First-principles data

## tetragonal MgAg3Zn2 (#123)
r2SCAN results
real part of the dielectric function at 633 nm: -11
imaginary permittivity ε″ at 633 nm: 5.2

## orthorhombic Ta4SiC2 (#63)
r2SCAN results
real part of the dielectric function at 633 nm: 3.1
imaginary permittivity ε″ at 633 nm: 26

## tetragonal Sc2RuPt (#123)
r2SCAN results
real part of the dielectric function at 633 nm: -6.2
imaginary permittivity ε″ at 633 nm: 15

## orthorhombic SrPd5Sb2 (#71)
r2SCAN results
real part of the dielectric function at 633 nm: -3.7
imaginary permittivity ε″ at 633 nm: 14

## tetragonal LaNb2Ge2 (#139)
r2SCAN results
real part of the dielectric function at 633 nm: 5.2
imaginary permittivity ε″ at 633 nm: 25

## TiNbGa (P63/mmc)
r2SCAN results
real part of the dielectric function at 633 nm: 7.8
imaginary permittivity ε″ at 633 nm: 30

## V3C2 (R-3c)
r2SCAN results
real part of the dielectric function at 633 nm: -0.44
imaginary permittivity ε″ at 633 nm: 25

## tetragonal Zr4AgZn5 (#123)
r2SCAN results
real part of the dielectric function at 633 nm: 2.9
imaginary permittivity ε″ at 633 nm: 22

## tetragonal ordered SrZn2In1.5Ga0.5 (#115)
r2SCAN results
real part of the dielectric function at 633 nm: -7.2
imaginary permittivity ε″ at 633 nm: 18

## tetragonal Sc2MgGa9 (#123)
r2SCAN results
real part of the dielectric function at 633 nm: -24
imaginary permittivity ε″ at 633 nm: 37

## hexagonal Zr6SnSb2 (#189)
r2SCAN results
real part of the dielectric function at 633 nm: -10
imaginary permittivity ε″ at 633 nm: 20

## La2SeCl2 (R-3m)
r2SCAN+rVV10 results
real part of the dielectric function at 633 nm: 1.2
imaginary permittivity ε″ at 633 nm: 7.6

## orthorhombic Rh2B (#43)
r2SCAN results
real part of the dielectric function at 633 nm: -7.3
imaginary permittivity ε″ at 633 nm: 23

## La2Pd2Al3 (C2/m)
r2SCAN results
real part of the dielectric function at 633 nm: -3.4
imaginary permittivity ε″ at 633 nm: 18

## Ca3AgAl8 (R3m)
r2SCAN results
real part of the dielectric function at 633 nm: -10
imaginary permittivity ε″ at 633 nm: 19

## Ba2MgGa2 (C2/m)
r2SCAN results
real part of the dielectric function at 633 nm: 3.4
imaginary permittivity ε″ at 633 nm: 17